{"compound": "Ge at the Σ13 (320)[001] symmetric tilt grain boundary in fcc Cu", "system": "substituting for Cu 1.3 Å from the boundary plane, one solute atom per 0.69 nm²", "method": "r²SCAN", "remark": "this method missed its lab check", "segregation energy from a substitutional site in bulk Cu (negative if bound) [eV]": -0.12}